First-principles data

When MoNaF6 (C2/m, No. 12) is calculated with r²SCAN+U, the formation enthalpy is -2.80 eV per atom.
We ran DFT-r2SCAN on Cr4V3Nb (P4/mmm, No. 123) and found that its average interband dielectric loss factor ε″ over the 800–2500 nm band is 17.
When FeKCl3 (Pnma, No. 62) is calculated with r²SCAN+U shifted to the HSE06 gap, the long-wavelength refractive index is 1.76, the high-frequency dielectric constant is 3.10, the refractive index at 589 nm is 1.79, the birefringence in the long-wavelength limit is 0.018, the birefringence at 589 nm is 0.020 and the Abbe's number is 35.
When CaPd4Zn2 (Fmmm) is calculated with DFT-r2SCAN, the imaginary part of the dielectric constant due to interband transitions at 0.5 eV is 28, the imaginary part of the dielectric constant due to interband transitions at 0.75 eV is 43, the imaginary part of the dielectric constant due to interband transitions at 1 eV is 41, the imaginary part of the dielectric constant due to interband transitions at 1.25 eV is 26, the imaginary part of the dielectric constant due to interband transitions at 1.5 eV is 26 and the imaginary part of the dielectric constant due to interband transitions at 2 eV is 17.